When Sr4CdHgP2As2 [Pm, No. 6] is calculated with r2SCAN meta-GGA, the Hg-site bond length averaged over the 3 nearest neighbours is 2.636 Å. We ran r2SCAN meta-GGA on Mg2HgN2 [C2/m, No. 12] and found that its Hg-site bond length averaged over the 3 nearest neighbours is 2.337 Å.